Computed values

LaAg5Zn7 (space group C2), (100) surface, 13.7 Å film by SG4 => near-Fermi-level density of states (DOS, window half-width ≈ 0.2 eV) 0.491 states/eV per atom
Ni<sub>2</sub>HfGe<sub>2</sub> (space group P4/nmm, no. 129) by HSE06 => near-Fermi-level density of states (DOS, window half-width ≈ 0.2 eV) 0.282 states/eV per atom
Y<sub>6</sub>CSe<sub>5</sub> (010) (space group C2/m, no. 12), 11.9 Å slab by r2SCAN+SOC => near-Fermi-level density of states (DOS, window half-width ≈ 0.2 eV) 0.628 states/eV per atom
MgPd<sub>8</sub> (space group I4/mmm, no. 139) by vdW-DF3-opt1 => near-Fermi-level density of states (DOS, window half-width ≈ 0.2 eV) 1.231 states/eV per atom
LaY<sub>4</sub>P<sub>5</sub> (space group Immm, no. 71) by LDA => near-Fermi-level density of states (DOS, window half-width ≈ 0.2 eV) 0.111 states/eV per atom
RuCoNi<sub>2</sub> (11-20) (space group R-3m, no. 166), 3.8 Å slab by r2SCAN => near-Fermi-level density of states (DOS, window half-width ≈ 0.2 eV) 1.114 states/eV per atom, spin polarization near the Fermi level -40.47 %, largest single-site spin moment (m<sub>max</sub>) 2.077 μ_B
Ti<sub>3</sub>Ir<sub>2</sub>NiIn<sub>2</sub>Al, (010)-oriented film, ~13 Å thick, indexed on the ordered crystal's axes, outermost In replaced by Ga by r2SCAN => near-Fermi-level density of states (DOS, window half-width ≈ 0.2 eV) 0.575 states/eV per atom
ScRhAs (10-10) (space group P-62m, no. 189), 11.4 Å slab by r2SCAN => near-Fermi-level density of states (DOS, window half-width ≈ 0.2 eV) 0.634 states/eV per atom
TiTaNbIr (110) (space group F-43m, no. 216), 13.4 Å slab by LDA => near-Fermi-level density of states (DOS, window half-width ≈ 0.2 eV) 0.912 states/eV per atom
Pd<sub>2</sub>P (110) (space group Cmc2<sub>1</sub>, no. 36), 7.9 Å slab by rev-vdW-DF2 => near-Fermi-level density of states (DOS, window half-width ≈ 0.2 eV) 0.516 states/eV per atom
Ir<sub>3</sub>Cu<sub>4</sub>Al<sub>3</sub> (100) (space group P2/m, no. 10), 5.6 Å slab by PBEsol => near-Fermi-level density of states (DOS, window half-width ≈ 0.2 eV) 0.507 states/eV per atom
Sc<sub>5</sub>Pt<sub>4</sub>Ga (110) (space group P4/mmm, no. 123), 4.6 Å slab by vdW-DF-C09 => near-Fermi-level density of states (DOS, window half-width ≈ 0.2 eV) 0.804 states/eV per atom
YScCu (space group I4mm, no. 107) by PBEsol => near-Fermi-level density of states (DOS, window half-width ≈ 0.2 eV) 1.407 states/eV per atom, mean magnitude of the group velocity on the Fermi surface 1.872 10⁵ m/s, Voigt–Reuss–Hill shear modulus 30.24 GPa, Young's modulus (Voigt–Reuss–Hill average) 78.52 GPa, c<sub>11</sub> 95.26 GPa, c<sub>12</sub> 53.59 GPa
MoCoP (100) (space group Pnma, no. 62), 8.6 Å slab by HSE06 => near-Fermi-level density of states (DOS, window half-width ≈ 0.2 eV) 0.467 states/eV per atom
Ca<sub>2</sub>Pd<sub>2</sub>Ag (space group Immm, no. 71) by HSE12s+SOC => near-Fermi-level density of states (DOS, window half-width ≈ 0.2 eV) 0.270 states/eV per atom
Al, (0001)-oriented film, ~14 Å thick, outermost Al replaced by In by PBEsol+SOC (remark: doubtful) => near-Fermi-level density of states (DOS, window half-width ≈ 0.2 eV) 0.467 states/eV per atom
BaRhPdSb<sub>2</sub>, (100)-oriented film, ~9 Å thick, indexed on the ordered crystal's axes, outermost Rh replaced by Co by mBEEF => near-Fermi-level density of states (DOS, window half-width ≈ 0.2 eV) 0.516 states/eV per atom, spin polarization near the Fermi level -1.86 %, largest single-site spin moment (m<sub>max</sub>) 1.538 μ_B
ordered Si<sub>0.5</sub>Sn<sub>0.5</sub> (001) (space group Fmmm, no. 69), 16.4 Å slab, dangling bonds saturated with H by rev-vdW-DF2 => near-Fermi-level density of states (DOS, window half-width ≈ 0.2 eV) 0.045 states/eV per atom
Ti<sub>6</sub>Ta<sub>2</sub>Mo (11-20) (space group P-3, no. 147), 3.9 Å slab by r2SCAN => near-Fermi-level density of states (DOS, window half-width ≈ 0.2 eV) 1.214 states/eV per atom
Fe<sub>4</sub>IrAl<sub>5</sub> (110) (space group P4/mmm, no. 123), 4.1 Å slab by r2SCAN => near-Fermi-level density of states (DOS, window half-width ≈ 0.2 eV) 0.372 states/eV per atom, spin polarization near the Fermi level -3.67 %, largest single-site spin moment (m<sub>max</sub>) 2.837 μ_B
TiTaW2 (space group F-43m), (110) surface, 4.5 Å film by N12 => near-Fermi-level density of states (DOS, window half-width ≈ 0.2 eV) 1.441 states/eV per atom
L21 HfPd<sub>2</sub>Sn (110), 6.9 Å slab by HISS => near-Fermi-level density of states (DOS, window half-width ≈ 0.2 eV) 0.505 states/eV per atom
CaZn<sub>3</sub>Al (space group I4mm, no. 107) by HSEsol => near-Fermi-level density of states (DOS, window half-width ≈ 0.2 eV) 0.349 states/eV per atom
TiNb3C2P2 (space group P3m1), (11-20) surface, 8.1 Å film by v2-sregTM => near-Fermi-level density of states (DOS, window half-width ≈ 0.2 eV) 0.540 states/eV per atom
La<sub>4</sub>Bi<sub>2</sub>AsN<sub>2</sub> (010) (space group C2/m, no. 12), 6.2 Å slab by r2SCAN+SOC => near-Fermi-level density of states (DOS, window half-width ≈ 0.2 eV) 0.280 states/eV per atom
IrNiCu2 (space group P4mm), (110) surface, 7.4 Å film by r2SCAN => near-Fermi-level density of states (DOS, window half-width ≈ 0.2 eV) 0.970 states/eV per atom
V4Mo (space group R-3m), (0001) surface, 8.7 Å film by r2SCAN => near-Fermi-level density of states (DOS, window half-width ≈ 0.2 eV) 1.330 states/eV per atom
MnP-type NiSi (space group Pnma), (001) surface, 8.3 Å film by PBEsol => near-Fermi-level density of states (DOS, window half-width ≈ 0.2 eV) 0.455 states/eV per atom
MnFe<sub>2</sub>PtNi<sub>2</sub> (110) (space group P4mm, no. 99), 7.4 Å slab by N12 (remark: not the ground state) => near-Fermi-level density of states (DOS, window half-width ≈ 0.2 eV) 0.958 states/eV per atom, spin polarization near the Fermi level -58.13 %, largest single-site spin moment (m<sub>max</sub>) 3.859 μ_B
Ba<sub>2</sub>CaRuO<sub>6</sub> (space group Fm-3m, no. 225) by r2SCAN (remark: not the ground state) => near-Fermi-level density of states (DOS, window half-width ≈ 0.2 eV) 0.488 states/eV per atom, spin polarization near the Fermi level 100 %, largest single-site spin moment (m<sub>max</sub>) 1.202 μ_B
Ir<sub>3</sub>Cu<sub>2</sub> (space group R-3m, no. 166) by HSE06 => near-Fermi-level density of states (DOS, window half-width ≈ 0.2 eV) 0.661 states/eV per atom
SrMgZn (101) (space group P4/nmm, no. 129), 7.9 Å slab by LDA => near-Fermi-level density of states (DOS, window half-width ≈ 0.2 eV) 0.778 states/eV per atom